LAK on r2SCAN geometries run on amorphous In-Ga-Zn-O (In:Ga:Zn = 3:1:1), Ga atom (bonded to 4 O; 2.47 Å from the defect) at interstitial H (charge -1; as a hydroxyl; nearest metals Zn at 2.3 Å, Zn at 2.4 Å, Ga at 2.5 Å, Ga at 2.6 Å and In at 2.6 Å) (remark: such values missed their lab check; a learned potential made the glass; it may ionize in a larger cell; metals trap two of the electrons, and in HSE06 such forms are almost never as stable as charge +1) finished: quadrupole coupling C_Q of ⁷¹Ga = -18.7 MHz
r2SCAN with semicore states run on am-InGaZnO4, Ga atom (bonded to 4 O at 1.80 to 1.90 Å), defect-free quenched configuration #2 (remark: such values missed their lab check; a learned potential made the glass) finished: quadrupole coupling C_Q of ⁷¹Ga = 18.4 MHz
r2SCAN meta-GGA run on am-Ga2O3, Ga atom (bonded to 5 O at 1.84 to 2.07 Å), defect-free quenched configuration #3 (remark: such values missed their lab check; a learned potential made the glass) finished: quadrupole coupling C_Q of ⁷¹Ga = -20.0 MHz, field-gradient asymmetry η = 0.75
HSE06 on r2SCAN geometries run on amorphous In-Ga-Zn-O (In:Ga:Zn = 1:3:2), Ga atom (bonded to 4 O at 1.83 to 1.87 Å) (the higher in coupling of 2 such), defect-free quenched configuration #5 (remark: such values missed their lab check; a learned potential made the glass) finished: quadrupole coupling C_Q of ⁷¹Ga = 16.7 MHz
r2SCAN with semicore states run on amorphous In-Ga-Zn-O (In:Ga:Zn = 1:2:1), Ga atom (bonded to 4 O at 1.82 to 1.87 Å), defect-free quenched configuration #2 (remark: such values missed their lab check; a learned potential made the glass) finished: quadrupole coupling C_Q of ⁷¹Ga = -14.1 MHz